DFT results

compound; symmetry; case; method; remark; IP [eV]; observed
(10-11) rhombohedral In2O3 surface; -; film thickness 6.9 Å; PBEsol; -; 8.03; In2O3 (Ia-3): ionisation energy 8.15 eV
TiIrBr6; #5; isolated sheet, 1L; PBE+D3(BJ); -; 4.82; -
(100) AlNO4 surface; #82; film thickness 4.6 Å; r²SCAN+rVV10; -; 8.00; -
(11-20) ordered Ga0.75Al0.25As surface; #156; film thickness 10.0 Å; r²SCAN; -; 5.44; -
Hf2PS2Cl; #6; isolated sheet, 1L; optB86b-vdW; doubtful; 5.49; -
(110) ordered Sn0.5Si0.5O2 surface; #20; film thickness 5.1 Å; PBEsol; -; 8.25; -
(100) theta-Al2O3 surface; -; film thickness 17.4 Å; LDA; -; 7.17; -
(100) TeSe surface; #5; film thickness 16.7 Å; PBEsol; -; 5.06; -
(100) ordered Hf0.5Zr0.5O2 surface; #119; film thickness 4.0 Å; optB88-vdW; -; 7.36; -
CdHgSSe; P3m1; (11-20) surface, 6.3 Å film; PBE; -; 5.69; -
SiSSe; #156; isolated sheet, 2-layer slab; LDA; doubtful; 5.91; -
ordered GaSe0.5S0.5; -; isolated sheet; PBE; -; 6.01; -